Calculated properties

Calculations on S on Se's site in MgZn3Se4 [P-43m] (an ordered alloy) with hybrid DFT (HSE06) yield a r_min(S–Zn), charge state q = 0 of 2.37 angstrom and an off-center displacement of S (charge state 0) of 0.00 angstrom.